DFT results

* Cu10ZnFe4Sn5S20 (I-42m, no. 121): r2SCAN shifted to the HSE06 gap static index of refraction (electronic only) 2.96, clamped-ion dielectric permittivity ε(∞) 8.74, refractive index n (λ = 589 nm) 3.55, birefringence Δn at long wavelengths 0.008, birefringence at a wavelength of 589 nm 0.243, direct absorption onset at α = 1 μm⁻¹ 1.50 eV